First-principles data

When BH2OC(CF3)(CHC(CF3)(O))_ad → hfac_ad + BH2_ad at the rhodium (211) surface (hfac: hexafluoroacetylacetonate) is calculated with rev-vdW-DF2 (remark: this method missed its lab check), the activation energy from the adsorbed reactant is 1.25 eV and the TS energy vs. gas-phase reactant is -1.63 eV. When the reaction MoO2Br2* → MoO2Br* + Br* on Mo(110) precovered with 10.7 H per nm² (1.12 nm² cell) is calculated with optB88-vdW//rev-vdW-DF2 (remark: the same calculation in rev-vdW-DF2 missed its lab check on clean surfaces' barriers; it may split as it lands; the layer rearranges into a higher form than its reference, and a lower one may exist), the activation energy from the adsorbed reactant is 0.21 eV. We ran r²SCAN+rVV10//rev-vdW-DF2 on the surface reaction HCN* → CH* + N* on the Al-terminated γ-TiAl(110) surface (remark: the same calculation in rev-vdW-DF2 missed its lab check; the slab's lower magnetic state isn't used) and found that its activation energy from the adsorbed reactant is 0.62 eV and its TS energy vs. gas-phase reactant is -2.01 eV. We ran r²SCAN+rVV10//rev-vdW-DF2 on *CCCHO → *CHCC + *O over Cu(111) (remark: the same calculation in rev-vdW-DF2 missed its lab check) and found that its activation energy from the adsorbed reactant is 1.43 eV.